Simulation summary

DFT (r2SCAN) run on Cu substituting for Ru at the coincidence interface of RuAl(110) with Ta-terminated WC-type TaN(0001), A = 1.51 nm² per solute, coincidence lattice of 6:10 surface meshes, azimuthal rotation 24.7°, TaN strained by 1.6% and -0.5% (remark: not checked against measurements; an idealized interface, with no sites tried inside the TaN; its electronic state is unsure; the host has moments that may be an artifact; the conductor would break within itself first) finished: bulk-to-free-surface segregation energy of a substitutional solute, bulk RuAl to RuAl fracture surface (negative ⇒ segregation favoured) = -0.53 eV
DFT (r2SCAN) run on Mn on the Al site at the coincidence interface between RuAl(110) and Si-terminated 3C-SiC(111), A = 1.64 nm² per solute, coincidence lattice of 13:20 surface meshes, azimuthal rotation 16.1°, SiC strained by 0.8% and -1.3% (remark: not checked against measurements; an idealized interface, with no sites tried inside the SiC) finished: bulk-to-free-surface segregation energy of a substitutional solute, bulk RuAl to RuAl fracture surface (negative ⇒ segregation favoured) = -0.08 eV